DFT results

According to harmonic transition-state theory on optB88-vdW//rev-vdW-DF2, the dissociation of adsorbed HCOOH into adsorbed CHOH and O on C6H6-precovered Mo(321) (1.2 C6H6 per nm²) (surface cell area 1.67 nm²) (remark: the same calculation in rev-vdW-DF2 missed its lab check on clean surfaces' barriers; any barrier to entering the layer is left out) has a log10 of the reactive sticking coefficient at 300 °C, neglecting site blocking by the layer of 0.0.
At the harmonic transition-state theory on r2SCAN+rVV10//rev-vdW-DF2 level, the CH3OH* → CH3O* + H* step on the (10-15) facet of Ru precovered with 1.2 DMPD per nm² (1.69 nm² cell, dmpd: 2,4-dimethylpentadienyl) (remark: the same calculation in rev-vdW-DF2 missed its lab check on clean surfaces' barriers; any barrier to entering the layer is left out) shows a log10 of the reactive sticking coefficient at 300 °C, neglecting site blocking by the layer of 0.0.
At the harmonic transition-state theory on RPBE//rev-vdW-DF2 level, HCOOH* → HCOO* + H* on Ir(211) at a MeCp precoverage of 1.6 nm⁻² (surface cell area 1.82 nm²) (remark: any barrier to entering the layer is left out) shows a log10 of the reactive sticking coefficient at 300 °C, neglecting site blocking by the layer of -1.4.